Compound; Space group; Case; Functional; Remark; Result
ZrPt3Se8; P2/m; at 2 GPa; PBE+D3(BJ); -; V/N 20.5 Å3/atom
monoclinic Ge3SiTi2; #7; -; revTPSS; doubtful: it includes the strain energy of another functional's geometry; ΔE_f -0.61 eV/atom